{"formula": "zirconium tantalum carbide (ZrTa₃C₄)", "sg": "#139", "xc": "r2SCAN", "shear modulus of elasticity [GPa]": 220, "Young's modulus of elasticity [GPa]": 535, "Poisson's ratio": 0.21, "ρ_calc [g/cc]": 12.3, "bulk modulus B [GPa]": 312, "AU": 0.18}